Simulation summary

According to HSE06, the complex formed by a vanadium-for-silicon substitution and a chlorine-for-carbon substitution in 4H-carborundum (4H polytype, charge 0, spin 1, on the quasi-cubic site of C and the quasi-cubic site of Si, about Cs symmetry, nucleus: Si with 4 C at 1.84 to 1.93 Å, 2.7 Å from the atom with the most spin, mean of 2 alike) has a net unpaired spin inside the atomic Voronoi polyhedron of 0.016 electrons, a site-projected net spin of s character (PAW sphere) of 0.004 electrons, a p-orbital spin population in the atom's PAW sphere of 0.001 electrons and a d contribution to the site's PAW-sphere spin magnetisation of 0.005 electrons.
At the HSE06 level, the scandium-manganese pair (Sc_Ga–Mn_Ga) in wurtzite gallium mononitride (defect charge +2, total spin 1, approximate point group Cs) shows a spin population summed over all Ga atoms of 0.09 electrons, a spin population summed over all Mn atoms of 2.19 electrons, a spin population summed over all N atoms of -0.30 electrons and a spin population summed over all Sc atoms of 0.01 electrons.
According to rev-vdW-DF2, the reaction MoH2Cp2* + H* → MoH2(Cp)* + CpH* on Mo(111) (remark: this method puts whole depositions too far uphill; an adsorbate's ring lies on the surface, and has nearly left its metal) has a reaction energy at infinite separation of the adsorbed species of 0.15 eV.
According to HSE06, the vacancy-zinc pair (v_Al–Zn_Al) in wurtzite aluminium nitride (overall spin moment 3 μB when the defect charge is -1, 2 μB when it is -2) (remark: the spin is unsure; the pair isn't bound at some charges; such energies were too low in their lab check) has a vertical luminescence energy for conduction-band electron capture, initial defect charge -1 of 2.70 eV, a vertical optical ionization energy, electron to the conduction band, initial charge state -2 of 3.92 eV, a vertical emission energy for recombination of a valence band hole with the defect in charge state -2 of 1.68 eV and an E_abs for hole photoemission to the valence band from q = -1 (vertical) of 2.89 eV.
According to optB86b-vdW, the ML GaSe/ML In2Te3 vdW heterostructure (In2Te3 in the polar α-In2Se3 phase) (2×2/√3×√3 supercell rotated by 30°, polar layer strained to match, change as the dipole flips from pointing away from GaSe to pointing toward it) (remark: not checked against measurements) has a variation of the out-of-plane electrostatic potential step Δφ (upper vacuum minus lower vacuum) of 1.587 V and a shift in mean atomic-site electrostatic potential of GaSe with respect to that of the polar layer of 0.756 V.
According to PBEsol, the band of the symmetric C-H stretch of CH3 bonded to C (one mode per cell) at the reacting site after the step O-H* + AlEt3 → O-AlEt2* + C2H6 on hydroxylated monoclinic HfO2(-111) with terminal and bridging OH densities of 2.3 and 2.3 nm⁻² respectively (cell covering 1.3 square nanometres) (remark: the product may have lower forms) has an average interatomic distance in the bonds that stretch of 1.107 Å.
At the r2SCAN+rVV10 level, the band of the antisymmetric deformation of BH3 bonded to Si (the lower in wavenumber of 2 such; one mode per cell) at the reacting site after the step B2H6(g) → BH3* + BH3(g) (at two neighbouring top atoms (bare Si and bare Si)) on H/Si(111) (H-capped everywhere but the reacting site) (cell covering 1.2 square nanometres) (remark: the product may have lower forms) shows a harmonic frequency ω of 1053 cm⁻¹ and a harmonic band position after H → D exchange of 768 cm⁻¹.
At the binary-encounter-Bethe (BEB) theory on G0W0 levels//ωB97X-D3(BJ) level, gaseous BCl2(NC4H8) (name: dichloro(pyrrolidino)borane) (remark: this method missed its lab check) shows a maximum total ionisation cross section by electron impact of 21.3 Å².
According to PBEsol on HSE06 geometries, the vacancy-carbon pair (v_B–C_B) in zincblende boron nitride (charge +1, spin 3/2, about Cs symmetry, nucleus: B with 4 N at 1.52 to 1.59 Å, 4.08 Å from the atom with the most spin, mean of 2 alike) has an isotropic hyperfine parameter a for ¹¹B of -4.62 MHz, an axial part b of the boron-11 hyperfine tensor (where A∥ = a + 2b) of 0.94 MHz and a net unpaired spin inside the atomic Voronoi polyhedron of 0.001 electrons.
According to a mean-field microkinetic model on r2SCAN+rVV10//rev-vdW-DF2 (worse than guessing on published processes), the thermal ALD cycle Ti(C6H6)2 → purge → SiH3Cl → purge for Ti5Si3 on the Si/Ti-terminated (0001) surface of Ti5Si3 (doses: 10 Pa for 2 s then 100 Pa for 10 s, with 5 s purges) (remark: this model missed its lab check; growth from the precursor alone may be false; the model has no sink for the precursor's carbon, so any that stays limits growth; no growth of Ti5Si3, with solid SiC favoured; that may be false, as this functional puts deposition too far uphill) has a net growth per cycle (GPC) of Si at 300 °C of 0.00 atoms/nm², a net growth per cycle (GPC) of Ti at 300 °C of 0.00 atoms/nm², a net growth per cycle (GPC) of Si at 400 °C of 0.00 atoms/nm² and a net growth per cycle (GPC) of Ti at 400 °C of 0.00 atoms/nm².
At the ωB97M-V/SMD//B3LYP-D4 with 12 explicit outer waters level, Sc(H3SiO4)2(H2O)4⁺ (aq) (octahedral, singlet, ligand bound by 2 O, protonated at O ×6; ligand, in any protonation state: silicate) shows a total intrinsic atomic orbital (IAO) charge on the outer waters of 0.57 e.
According to r2SCAN+rVV10, a substrate-free film of 7 cation layers cut parallel to (0001) from a wurtzite-type GaN crystal (P63mc) (2×2 cell, 3 pairs of OH⁻ (+ face) and H⁺ (− face), 1 Ga → Y per 35 Å² cell, dopants mid-film in the middle layers) (remark: not checked against measurements) has an average ECN of Y of 4.0, an average Y bond length of 2.156 Å, an average Bader effective charge of Y of 1.96 e and an average change in bond vectors far from the dopants of 0.02 Å.
According to PBEsol, the Co impurity on the (100) surface of cubic copper (Fm-3m) (Co incorporated in the step-edge row by replacing one Cu, Co–Co spacing 7.6 Å along the step, steps running along [011] between 11.4 Å terraces on non-reconstructed vicinal (9 -1 1)) (remark: converged only to about 0.04 eV) has a work function change relative to the clean surface of 0.04 eV.
According to PBEsol, Mo/Cu(2 ML)/Pt(111) (single adatom, pseudomorphic film) (remark: the adatom is metastable, as it's lower once it enters or rearranges the surface; it's partly embedded in the top layer; functionals disagree on its spin; the added element's arrangement is assumed) has an energy change upon incorporation by exchange with a surface atom of -0.580 eV.
According to rev-vdW-DF2, HI adsorbed on Rh(111) precovered with 11.9 F per nm² (1.01 nm² cell) (remark: an adsorbed state may be short-lived) has a Bader net charge Q_ads of 0.51 e, a work function shift upon adsorption of -1.22 eV and a highest-frequency harmonic mode of the adsorbate of 2098 cm⁻¹.
According to r2SCAN, an O atom (bonded to 4 In; 3.26 Å from the defect) at interstitial H (charge -1; as H on metal; nearest metals In at 1.8 Å, Zn at 2.7 Å, In at 2.9 Å, In at 3.3 Å and Ga at 3.3 Å) in amorphous In-Ga-Zn oxide (In:Ga:Zn = 10:1:1) (remark: not checked against measurements; a learned potential made the glass; the structure isn't a minimum in HSE06; usually not the lowest form at this charge; without the cell's charged background, about 0.2 eV higher per unit of positive charge; with the core hole its sign may differ) has a ΔE_B(O 1s, initial state) with respect to the pristine-film O average of 0.12 eV and an initial-state O 1s core-level binding energy shift relative to the same atom in the defect-free structure of 0.02 eV.